DFT results

We ran HSE06 on r²SCAN geometries on an In atom (neighbours O at 2.08, 2.12, 2.15, 2.15, 2.30 and 2.40 Å; nearest metal In at 3.16 Å; 4.42 Å from the defect) at an O vacancy (charge +1; the missing O was bonded to 2 Ga and 3 Zn; nearest metals Ga at 1.6 Å, Zn at 2.3 Å, Zn at 2.4 Å, Ga at 2.4 Å and Zn at 2.4 Å) in low-density a-InGaZnO4 (ρ = 5.53 g/cm³) (remark: a learned potential made the glass; this form is never the stable one in HSE06) and found that its N_s↑ − N_s↓ in the atom's PAW sphere is 0.003 electrons, its n_p↑ − n_p↓ within the atomic PAW sphere is 0.002 electrons and its d component of the site-projected spin magnetisation (PAW sphere) is 0.001 electrons.
We ran HSE06 on r²SCAN geometries on an O atom (neighbours Ga at 1.87 Å (which has 3 O), Ga at 2.05 Å (5 O), Zn at 2.11 Å (4 O), Ga at 2.16 Å (5 O); 2.61 Å from the defect) at an O vacancy (charge +1; the missing O was bonded to 2 Ga and 1 Zn; nearest metals Ga at 1.5 Å, Zn at 2.3 Å, Ga at 2.4 Å, Ga at 3.0 Å and Zn at 3.5 Å) in amorphous Ga-Zn mixed oxide with a molar Ga-to-Zn ratio of 5:1 (remark: a learned potential made the glass; this form is never the stable one in HSE06) and found that its N_s↑ − N_s↓ in the atom's PAW sphere is 0.006 electrons and its n_p↑ − n_p↓ within the atomic PAW sphere is 0.060 electrons.
When an In atom (neighbours O at 2.09, 2.17, 2.18, 2.19, 2.23 and 2.25 Å; nearest metal Zn at 3.02 Å; 5.12 Å from the defect) at an O vacancy (charge +1; the missing O was bonded to 2 Ga and 1 Zn; nearest metals Ga at 1.6 Å, Zn at 2.2 Å, Ga at 2.7 Å, Zn at 2.9 Å and Ga at 3.4 Å) in a-InGaZnO (In:Ga:Zn = 2:1:2) is calculated with LAK on r²SCAN geometries (remark: a learned potential made the glass; this form is never the stable one in HSE06), the N_s↑ − N_s↓ in the atom's PAW sphere is 0.001 electrons, the n_p↑ − n_p↓ within the atomic PAW sphere is 0.001 electrons and the d component of the site-projected spin magnetisation (PAW sphere) is 0.000 electrons.
We ran LAK on r²SCAN geometries on an O atom (neighbours Ga at 1.87 Å (which has 3 O), Ga at 1.88 Å (4 O), In at 2.16 Å (5 O); 2.95 Å from the defect) at an O vacancy holding one H (charge 0; as H on metal; the missing O was bonded to 3 Ga; nearest metals Ga at 1.9 Å, Ga at 1.9 Å, Ga at 2.5 Å, Ga at 3.3 Å and Ga at 3.3 Å) in a-InGaZnO (In:Ga:Zn = 1:3:2) (remark: a learned potential made the glass; this form is never the stable one in HSE06) and found that its N_s↑ − N_s↓ in the atom's PAW sphere is 0.009 electrons and its n_p↑ − n_p↓ within the atomic PAW sphere is 0.085 electrons.